First-principles data

Formula	System	Method	Remark	Result
amorphous InGaZnO4 (cooled at 270 K/ps)	In atom (bonded to 6 O; 2.37 Å from the defect) at an O vacancy (charge +2; the missing O was bonded to 3 In and 1 Zn; nearest metals In at 1.8 Å, Zn at 2.2 Å, In at 2.4 Å, In at 2.6 Å and Zn at 3.3 Å)	r2SCAN meta-GGA	such values missed their lab check, which had only other elements; a learned potential made the glass; includes a lasting rearrangement of the glass	QCC C_Q for In-115 307 MHz; η (EFG) 0.46
amorphous 3:1:2 indium-gallium-zinc oxide	In atom (bonded to 6 O; 2.61 Å from the defect) at interstitial H (charge +1; as a hydroxyl; nearest metals In at 2.6 Å, In at 2.6 Å, In at 2.7 Å, In at 3.1 Å and In at 3.3 Å)	HSE06 on r²SCAN geometries	such values missed their lab check, which had only other elements; a learned potential made the glass	QCC C_Q for In-115 191 MHz
amorphous 4:1:1 indium-gallium-zinc oxide	In atom (bonded to 5 O; 3.95 Å from the defect) at an O vacancy holding one H (charge +1; as H on metal; the missing O was bonded to 2 In and 1 Ga; nearest metals In at 2.0 Å, In at 2.2 Å, Ga at 2.9 Å, In at 3.3 Å and In at 3.9 Å)	HSE06 on r²SCAN geometries	such values missed their lab check, which had only other elements; a learned potential made the glass; includes a lasting rearrangement of the glass	QCC C_Q for In-115 -206 MHz